Simulation summary

Task: estimate the WC result for β-MoB (Cmcm) (+1.2% biaxial strain in the (100) plane).
Answer: DOS within ~0.2 eV of EF 0.464 states/eV per atom and mean Fermi velocity ⟨vF⟩ 5.760 10⁵ m/s

Q: What does DD-r2SCANH give for RbIrS2 (P-3m1) (lattice parameters set to KIrS2 values)?
A: The calculated band gap is 2.50 eV.

Task: estimate the PBEsol result for hexagonal lithium peroxide (-1.5% uniaxial strain parallel to [11-20]) (remark: doubtful).
Answer: κl,avg (300 K) 6.506 W/m-K, κL,c(300 K) 5.210 W/m-K and lattice thermal conductivity (κxx + κyy + κzz)/3 at room temperature with one isotope per element 6.569 W/m-K

Q: What does PET-OMAD-S+D3(BJ) (machine-learned potential) give for YLu2F3Br6 (C2/m) (uniaxial [001] strain of +1%, laterally clamped)?
A: The min. optical phonon freq. at Γ (imag. as negative) is 33.49 cm^-1.

Task: estimate the r2SCAN result for Li2GeF6 (lithium hexafluorogermanate) (P-31m) (remark: without LO-TO splitting).
Answer: highest phonon wavenumber at q = 0 (without LO–TO splitting) 619 cm^-1

Task: estimate the PET-OMat-S (machine-learned potential) result for TiNbGe (I4/mmm) (on the lattice of TiVGe) (remark: without LO-TO splitting).
Answer: highest phonon wavenumber at q = 0 (without LO–TO splitting) 373 cm^-1

Task: estimate the PET-OMat-S (machine-learned potential) result for CsNa2As (Fm-3m).
Answer: cell volume per atom 29.7 Å^3/atom

Task: estimate the PBEsol result for Ti2Ir3RhSn2 (C222).
Answer: cell volume per atom 15.4 Å^3/atom